First-principles data

We ran DFT-HSE06 on a thin film exposing the (110) face of ZrTiCoPd (film thickness ~8 Å, plane indexed on the ordered lattice, Ir replacing the outermost Co atoms) and found that its work function Φ is 4.02 eV. When SrNiCu2(10-10) surface [R-3m] (d_slab = 7.1 Å) is calculated with DFT-PBEsol, the work function Φ is 3.66 eV. We ran DFT-PBEsol on a thin film exposing the (010) face of Sc7Rh2Se2 (film thickness ~14 Å, plane indexed on the ordered lattice, Ru replacing the outermost Rh atoms) and found that its work function Φ is 3.89 eV. When the (010) surface of ZrAgAl [Cmcm] (8.0 Å film) is calculated with r²SCAN+SOC, the work function Φ is 4.46 eV. When ZrIr4Sn6(001) surface [I-42m] (d_slab = 4.8 Å) is calculated with DFT (LDA), the work function Φ is 4.65 eV. We ran DFT-r2SCAN on a (10-10) film of CaZnPb (about 12 Å thick, with In for the outermost Zn) and found that its work function Φ is 4.47 eV. When Ta2Mo3(0001) surface [R-3m] (d_slab = 18.5 Å) is calculated with DFT-PBEsol, the work function Φ is 3.96 eV. We ran DFT-r2SCAN on Ti3Au5(110) surface [P4/mmm] (d_slab = 4.8 Å) and found that its work function Φ is 4.48 eV. We ran DFT-r2SCAN on Au6Ag5Ge(001) surface [Immm] (d_slab = 6.1 Å) and found that its work function Φ is 4.68 eV. When CaFe2Si2(101) surface [I4/mmm] (d_slab = 7.2 Å) is calculated with DFT-r2SCAN, the work function Φ is 4.43 eV. We ran r²SCAN+rVV10 on NiAu2Sn4(001) surface [C2/m] (d_slab = 17.3 Å) and found that its work function Φ is 4.63 eV. When Au5Cu(010) surface [Cmmm] (d_slab = 12.2 Å) is calculated with SOGGA, the work function Φ is 4.97 eV. We ran DFT-HSE06 on a nanosheet of MnSeF [P3m1] (4 layers thick) (remark: doubtful) and found that its work function Φ is 6.05 eV. We ran DFT-r2SCAN on a thin film exposing the (100) face of Ta4Cr (film thickness ~7 Å, {210}-oriented with respect to the parent cubic axes, Hf in place of the outermost Ta) and found that its work function Φ is 3.61 eV. We ran DFT-PBEsol on Pt2CuZn(100) surface [I4/mmm] (d_slab = 4.0 Å) and found that its work function Φ is 5.26 eV. We ran DFT-r2SCAN on the (10-10) surface of Ca3PdIn3Sn2 [P-62m] (19.6 Å film) and found that its work function Φ is 3.48 eV. When a nanosheet of Na2TcI6 [R-3] (2 layers thick) is calculated with r²SCAN+rVV10, the work function Φ is 6.11 eV. We ran r²SCAN+rVV10 on WRuNi2(100) surface [I-4m2] (d_slab = 5.5 Å) and found that its work function Φ is 4.77 eV. When Ni5As2(010) surface [Ibam] (d_slab = 11.2 Å) is calculated with DFT-HSE06, the work function Φ is 4.57 eV. When a (11-20) slab of PbS (lead(II) sulfide) [P6_3/mmc] (d_slab = 6.1 Å) is calculated with DFT (LDA), the work function Φ is 4.48 eV. In experiments on PbS (Fm-3m), the work function is 4.8 eV. When BaCaSb(101) surface [P4/nmm] (d_slab = 12.9 Å) is calculated with HSE12s, the work function Φ is 3.16 eV. When Au4Ag5(110) surface [I4/mmm] (d_slab = 18.3 Å) is calculated with DFT-PBEsol, the work function Φ is 4.84 eV. When Mn2NiAl3(101) surface [P4/mmm] (d_slab = 8.0 Å) is calculated with MGGAC, the work function Φ is 4.10 eV. We ran DFT-PBEsol on BaAu2InSn(110) surface [P4/nmm] (d_slab = 9.8 Å) and found that its work function Φ is 3.75 eV.